DFT results

| Formula | Symmetry | Case | Theory | Result |
|---|---|---|---|---|
| ordered Sc0.25In0.75N | Cm | - | HSE | calculated band gap 1.87 eV |
| Ge3NiPd5 | Amm2 | biaxial ε_∥ = -1.6%, (001) plane | GGA-PBEsol | mean atomic volume 14.1 Å³ per atom |
| germanium monoselenide | - | 2D form, ε = +2.25% along the shortest lattice translation, zero transverse strain | GGA-PBEsol | electron affinity 3.59 eV |
| Ga4Te2SeS | P3m1 | - | PBEsol+D3(BJ) | calculated band gap 0.27 eV |